formula	space group	system	functional	remark	result	lab value
LaPdZn11	P-1, #2	In on the Zn site (next to 1 Pd and 9 Zn), 1 in 22	DFT-PBEsol	-	DOS within ~0.4 eV of E_F 0.319 states/eV per atom	-
Pu2SbP	P4/mmm, #123	-	PBEsol+SOC	-	DOS within ~0.4 eV of E_F 2.599 states/eV per atom; max. atomic spin moment m_s 4.565 μB; highest atom-resolved orbital moment m_L in absolute value 3.087 μB	-
Ba2Ag3GaAl4	P-4m2	Mg substituting for Ag (4-fold site), 16.7% Mg	DFT-PBEsol	-	DOS within ~0.4 eV of E_F 0.568 states/eV per atom	-
KFeF3	Pm-3m	-	DFT-PBEsol	-	DOS within ~0.4 eV of E_F 0.640 states/eV per atom; spin polarisation of the electronic states near the Fermi level -99.98 %; max. atomic spin moment m_s 3.518 μB	ordered moment = 4.4 μB (perovskite, for Fe, neutron diffraction)
MnIr7	I4/mmm, #139	-	DFT (r2SCAN)	-	DOS within ~0.4 eV of E_F 0.890 states/eV per atom; max. atomic spin moment m_s 3.713 μB	-
Sc4RhPd3	P4/mmm, #123	-	DFT-PBEsol	-	DOS within ~0.4 eV of E_F 0.678 states/eV per atom	-
CaMgAg6	Pmm2, #25	Au on the Ag site (site 3 of 4), 1 in 24	vdW-DF2	doubtful: the cells may differ in a second way, such as a distortion that only some of them made, so their differences needn't come from the stated change	DOS within ~0.4 eV of E_F 0.350 states/eV per atom	-
Sr2Cu3Ga4Ge	P-4m2, #115	Si on the Ga site (site 1 of 3), 12.5% Si	WC	-	DOS within ~0.4 eV of E_F 0.385 states/eV per atom	-
LaYMn2Al6	Fm-3m, #225	-	MN12-L	-	DOS within ~0.4 eV of E_F 0.304 states/eV per atom	-
Ti2FeIr	Fm-3m, #225	neutral interstitial O atom, 32-atom cell	DFT-PBEsol	-	DOS within ~0.4 eV of E_F 0.682 states/eV per atom; spin polarisation of the electronic states near the Fermi level 30.89 %; total spin moment m_s of the cell 4.832 μB; max. atomic spin moment m_s 1.101 μB	-
Ba2GaAsP	Pmmn, #59	-	DFT (r2SCAN)	-	DOS within ~0.4 eV of E_F 0.271 states/eV per atom	-
Ca3Cu2Zn2Sb4	P-3m1, #164	neutral Zn on the Sb site (4-fold site), 44-atom cell	hybrid DFT (HSE06)	-	DOS within ~0.4 eV of E_F 0.141 states/eV per atom	-